When the gas-phase dissociative electron attachment e⁻ + Zr(OMe) → Zr + OCH3⁻ is calculated with ωB97M-V//ωB97X-D3(BJ) (remark: not checked against measurements; an atom's spin-orbit lowering may be too small), the thermochemical onset at 0 K is 3.27 eV.
We ran r2SCAN+rVV10//rev-vdW-DF2 on incoming C atom adsorbed on Rh(111) with 6.0 CO per nm² already on the surface (1.01 nm² cell) (remark: the same calculation in rev-vdW-DF2 missed its lab check on clean surfaces; the slab's lower magnetic state isn't used) and found that its energy of formation from CH4(g) and H2(g) is 1.70 eV and its adsorption energy relative to that on the clean surface (positive = destabilized) is 0.30 eV.